Calculated properties

We ran r²SCAN on NaSc₂TaC₂ [P6₃/mmc] (no spin) and found that its bulk modulus B_0 is 71 GPa.
When AgCl [R3m] is calculated with r²SCAN, the E_f is -0.6 eV/atom. Experimentally, AgCl (chlorargyrite, Fm-3m) has a formation enthalpy of -0.6587 eV/atom (298.15 K).
We ran HSE on double perovskite Ba₂MgMoO₆ and found that its volume per atom is 13 Å³/atom.
When K₂LiScSb₂ [P4̄m2] is calculated with PBE0, the magnetization M is 0.0 μB/atom.